Crystal; Symmetry; Case; Functional; Theoretical energy band gap [eV]
CoNbP(100) surface; Pnma, No. 62; 12.1 Å film; HSEsol; 0.00